* Cu3SbTe3 in R-3, #148: HSE06 with spin-orbit coupling where it matters, averaged at 300 K, over all directions mean hole mass in HSE06 0.41 mₑ
* K2Dy4Cu4S9 in C2/m, #12: r2SCAN+rVV10 elongation of the equilibrium shape 1.038, flatness of the equilibrium shape 1.09, share of the equilibrium shape on its main form of face 52 %, mean surface energy of the equilibrium shape 0.66 J/m², formation energy of a 5 nm particle -1.558 eV per atom, sphericity of the equilibrium shape 0.87
* KGdMo2O8 in Pbcn: r2SCAN shear modulus 18 GPa, Young's modulus 46 GPa
* Y4Al2N in I4/mmm, #139: PBEsol (remark: with most of the surface rearranged) elongation of the equilibrium shape 1